First-principles data

WC gives Li replacing Al (LiAl) in chalcopyrite silver aluminum sulfide (1 in 10) (remark: doubtful: it includes the strain energy of another functional's geometry) a substitution energy of 2.33 eV.
MS0 gives Se substituting for S (site 2 of 2) in CdHgS2 in Pna21 (1 in 16) (remark: doubtful: it includes the strain energy of another functional's geometry) a substitution energy of 0.00 eV.
SevenNet-0 (machine-learned potential) gives C substituting for N in Zr3AlN2 in P63/mmc (1 in 12) a substitution energy of 1.26 eV.
DFT (LDA) predicts that N replacing C (NC) in LaCO in C2/m, no. 12 (1 in 8) (remark: doubtful: it includes the strain energy of another functional's geometry) has a substitution energy of -1.81 eV.